Calculated properties

Compound; Symmetry; Theory; Calculated band gap [eV]
monoclinic MnRu5Sn6; C2/m; DFT-PBEsol; 0.00